formula & space group & method & remark & ΔE$_{f}$ [eV/atom] \\
\hline
BaZn$_{2}$Al$_{5}$ & Immm & WC & doubtful: it includes the strain energy of another functional's geometry & -0.21 \\
CuAg3Hg2Sn2S4Se4 & P1 & r²SCAN & - & -0.30 \\